First-principles data

According to HSE06 on r²SCAN geometries, a Ga atom (bonded to 4 O; 2.42 Å from the defect) at interstitial H (charge -1; as a hydroxyl; nearest metals Ga at 2.4 Å, Ga at 2.5 Å, In at 2.7 Å, Ga at 2.8 Å and In at 3.0 Å) in amorphous InGaO_x (In/Ga = 3/1) (remark: such values missed their lab check; a learned potential made the glass; it may ionize in a larger cell; metals trap two of the electrons, and in HSE06 such forms are almost never as stable as charge +1; includes a lasting rearrangement of the glass) has a quadrupole coupling C_Q of ⁷¹Ga of 14.8 MHz.

At the HSE06 on r²SCAN geometries level, a Ga atom (neighbours O at 1.79, 1.82, 1.94 and 2.06 Å; nearest metal Ga at 2.90 Å; 2.28 Å from the defect) at an O vacancy (charge +2; the missing O was bonded to 2 Ga and 1 Zn; nearest metals Zn at 1.6 Å, Ga at 2.3 Å, Ga at 2.3 Å, Ga at 2.6 Å and Ga at 3.2 Å) in am-InGaZnO4 (remark: such values missed their lab check; a learned potential made the glass) shows a quadrupole coupling C_Q of ⁷¹Ga of 58.4 MHz and a field-gradient asymmetry η of 0.75.

At the HSE06 on r²SCAN geometries level, a Ga atom (bonded to 4 O at 1.84 to 1.94 Å) in amorphous InGaO_x (In/Ga = 1/5) (defect-free quenched configuration #2) (remark: such values missed their lab check; a learned potential made the glass) shows a quadrupole coupling C_Q of ⁷¹Ga of 13.0 MHz.

At the LAK on r²SCAN geometries level, a Ga atom (bonded to 4 O at 1.82 to 1.90 Å) (the 3rd highest in coupling of 3 such) in amorphous InGaZnO_x (In/Ga/Zn molar ratio 1/4/1) (defect-free quenched configuration #1) (remark: such values missed their lab check; a learned potential made the glass) shows a quadrupole coupling C_Q of ⁷¹Ga of -17.4 MHz.

According to LAK on r²SCAN geometries, a Ga atom (bonded to 4 O; 3.63 Å from the defect) at interstitial H (charge -1; as H on metal; nearest metals Zn at 1.5 Å, Ga at 2.1 Å, In at 3.3 Å, Zn at 3.4 Å and Ga at 3.5 Å) in amorphous InGaZnO_x (In/Ga/Zn molar ratio 1/2/1) (remark: such values missed their lab check; a learned potential made the glass; usually not the lowest form at this charge; includes a lasting rearrangement of the glass) has a quadrupole coupling C_Q of ⁷¹Ga of 16.0 MHz.

According to DFT-r2SCAN, a Ga atom (bonded to 4 O; 3.56 Å from the defect) at an O vacancy holding two H (charge +2; as one H on metal and a hydroxyl; the missing O was bonded to 1 In, 1 Ga and 2 Zn; nearest metals Ga at 1.7 Å, Zn at 2.1 Å, Zn at 2.3 Å, In at 2.8 Å and Ga at 3.5 Å) in amorphous InGaZnO_x (In/Ga/Zn molar ratio 1/3/2) (remark: such values missed their lab check; a learned potential made the glass) has a quadrupole coupling C_Q of ⁷¹Ga of 6.9 MHz and a field-gradient asymmetry η of 0.79.

According to LAK on r²SCAN geometries, a Ga atom (bonded to 4 O at 1.80 to 1.87 Å) (the 2nd highest in coupling of 3 such) in amorphous GaZnO_x (Ga/Zn = 1/2) (defect-free quenched configuration #2) (remark: such values missed their lab check; a learned potential made the glass) has a quadrupole coupling C_Q of ⁷¹Ga of -9.3 MHz.

According to LAK on r²SCAN geometries, a Ga atom (bonded to 5 O; to 4 O without the defect; 2.91 Å from the defect) at interstitial H (charge -1; as H on metal; nearest metals Ga at 1.5 Å, Ga at 1.9 Å, Ga at 2.9 Å, Ga at 3.2 Å and Ga at 3.3 Å) in amorphous Ga2O3 (remark: such values missed their lab check; a learned potential made the glass; usually not the lowest form at this charge) has a quadrupole coupling C_Q of ⁷¹Ga of 11.5 MHz.